Calculated properties

Compound, Symmetry, System, Method, Remark, Result
FeRuCo4Ga8, P4/mmm, -, r²SCAN, doubtful, magnetic moment 0.06 μB per atom
Sr3Au2In7, C2/m, "Ga_In (7-fold site), 1-in-21 replacement", r²SCAN, -, lattice constant a 10.75 Å; lattice constant b 6.232 Å; lattice constant c 10.14 Å; mean distance from the doped site to its 7 nearest neighbours 2.958 Å; change in volume per atom -0.877 %
GeSi2, P-4m2, "neutral Ge_Si (site 4 of 5), supercell of 48 atoms", DD-RSH-CAM, -, calculated widest gap near the Fermi level 0.910 eV; calculated gap between filled and empty levels 0.910 eV
ordered Sn0.125Ge0.125Si0.75, Amm2, "neutral V_Ge, 64-atom cell, chemical potentials of the pure elements", HSE06, doubtful: it includes the strain energy of another functional's geometry, formation energy 3.99 eV
K2IrO4, C2/m, -, HSE06, "doubtful: differences from other cells or methods may come from unequal k-meshes, smearings or other settings", largest spin moment on one atom 0.435 μB
ordered Hf2Se0.5S0.5, P-6m2, "Zr_Hf (3-fold site), 1-in-16 replacement", HSEsol, -, density of states within about 0.4 eV of the Fermi level 0.371 states/eV per atom
Cu5Sb, -, "film, in (010) orientation,, t ≈ 8 Å, outermost Sb atoms replaced with Bi", r²SCAN, -, calculated band gap 0.00 eV
Ag2Cu3, -, "film, in (101) orientation,, t ≈ 8 Å, outermost Ag atoms replaced with In", HSE06, doubtful, work function 4.07 eV
Zn4SSeTe2, R3m, "Cl_Se (site 2 of 2), 1-in-6 replacement", HSE06, -, substitution energy 1.50 eV
RhZn, -, "film, in (110) orientation,, t ≈ 10 Å, outermost Rh atoms replaced with Au", GGA-PBEsol, -, work function 4.99 eV
Mo3Cr, P4/mmm, -, r²SCAN, -, mean Fermi velocity 4.439 10⁵ m/s
CaScSe2, P4/mmm, "(110) surface, 5.6 Å thick", HSE06, doubtful: it includes the strain energy of another functional's geometry, surface energy 0.38 J/m²
ordered Mg0.5Cd0.5O, Pmmn, "neutral V_O (next to 4 Cd and 2 Mg), supercell of 32 atoms", r²SCAN, -, calculated widest gap near the Fermi level 1.769 eV; calculated gap between filled and empty levels 1.769 eV
Nb6WAl, Pm-3, "neutral Nb_W, supercell of 32 atoms", r²SCAN, -, mean outward shift of the defect site's first shell of neighbours 0.027 Å; largest shift of a host atom 0.028 Å
Pd5Ag, P4/mmm, "(101) surface, 10.7 Å thick", optB88-vdW, -, density of states within about 0.2 eV of the Fermi level 1.696 states/eV per atom
ordered Mg0.25Hg0.75Te, R3m, "(11-20) surface, 6.9 Å thick", HSE06, -, calculated smallest direct gap 1.703 eV